Crystal; Space group; System; Functional; Remark; Result
B-Ta2O5; C2/c; Ca on Ta's site; HSE06; a charge may not be stable; spectral width of the emission at T = 300 K (e⁻ capture, initial q = -2) 0.84 eV
4H-SiC; -; niobium at the carbon position, site 2a, first coordination shell 4 × Si, average site–Si distance 1.89 Å; DD-RSH-CAM; -; spectral width of the emission at T = 300 K (e⁻ capture, initial q = +2) 0.37 eV
AlN; -; vanadium at the aluminum position; HSE06; this method missed its lab check on levels; spectral width of the emission at T = 300 K (e⁻ capture, initial q = +1) 0.69 eV
hafnon (HfSiO4); -; tantalum at the hafnium position; HSE06; this method missed its lab check on levels; PL band width W(300 K) for hole capture by the 0 state 0.71 eV
ferroelectric LiTaO3; -; hydrogen at the oxygen position; DD-RSH-CAM; this method missed its lab check on levels; PL band width W(300 K) for hole capture by the 0 state 0.78 eV
α-Al2O3; R-3c; tungsten at the aluminum position; DD-RSH-CAM; -; PL band width W(300 K) for hole capture by the 0 state 0.80 eV
BN; F-43m; Co on B's site; HSE06; this method missed its lab check on levels; spectral width of the emission at T = 300 K (e⁻ capture, initial q = 0) 0.63 eV
ZrO2; P4_2/nmc; silver at the zirconium position; HSE06; -; spectral width of the emission at T = 300 K (e⁻ capture, initial q = -2) 0.70 eV
GaAl7N8; Cm; Fe on Al's site, an ordered alloy, on the 2a site with 4 N neighbours at a mean 1.90 Å; DD-RSH-CAM; this method missed its lab check on levels; PL band width W(300 K) for hole capture by the -1 state 0.63 eV
2H-MoTe2; P63/mmc; interstitial C; DD-RSH-CAM; "a lower state may be missing; a charge may not be stable; this method missed its lab check on levels"; spectral width of the emission at T = 300 K (e⁻ capture, initial q = +1) 0.32 eV
monoclinic HfO2; -; palladium interstitial; HSE06; "a lower state may be missing; a charge may not be stable; this method missed its lab check on levels"; PL band width W(300 K) for hole capture by the +1 state 0.76 eV
molybdenite (MoS2); P6_3/mmc; rhenium at the molybdenum position; HSE06; -; PL band width W(300 K) for hole capture by the 0 state 0.25 eV
Si2ON2; Cmc21; Mn on Si's site; HSE06; this method missed its lab check on levels; PL band width W(300 K) for hole capture by the -2 state 0.76 eV
HfZrO4; Cmmm; aluminum interstitial; DD-RSH-CAM; "a lower state may be missing; this method missed its lab check on levels"; PL band width W(300 K) for hole capture by the +2 state 0.69 eV
CuAu-I GaAlAs2; -; tungsten interstitial, alloy with ordered site occupancies; HSE06; "a lower state may be missing; this method missed its lab check on levels"; PL band width W(300 K) for hole capture by the 0 state 0.22 eV
MgO; -; gadolinium at the magnesium position; DD-RSH-CAM; this method missed its lab check on levels; PL band width W(300 K) for hole capture by the 0 state 0.78 eV
GaSb; -; tantalum interstitial; DD-RSH-CAM; "an unsure finite-size correction; a lower state may be missing; this method missed its lab check on levels"; spectral width of the emission at T = 300 K (e⁻ capture, initial q = +2) 0.18 eV
MgAl2O4 spinel; -; indium at the magnesium position; HSE06; this method missed its lab check on levels; PL band width W(300 K) for hole capture by the 0 state 0.78 eV
cubic Y2O3; Ia-3; interstitial W; HSE06; "a lower state may be missing; a charge may not be stable; this method missed its lab check on levels"; PL band width W(300 K) for hole capture by the +2 state 0.61 eV
ZnTe; -; hafnium at the zinc position; HSE06; -; spectral width of the emission at T = 300 K (e⁻ capture, initial q = +2) 0.22 eV
anatase TiO2; I41/amd; Cl on O's site; DD-RSH-CAM; this method missed its lab check on levels; PL band width W(300 K) for hole capture by the 0 state 0.71 eV
ScAl7N8; Cm; titanium at the scandium position, alloy with ordered site occupancies; HSE06; this method missed its lab check on levels; PL band width W(300 K) for hole capture by the 0 state 0.68 eV
beta-Si3N4; -; iridium at the silicon position; HSE06; -; spectral width of the emission at T = 300 K (e⁻ capture, initial q = 0) 0.67 eV
yttrium aluminum garnet (Y3Al5O12); -; sodium interstitial; DD-RSH-CAM; "a lower state may be missing; the carriers may be the host's own; this method missed its lab check on levels"; PL band width W(300 K) for hole capture by the 0 state 0.68 eV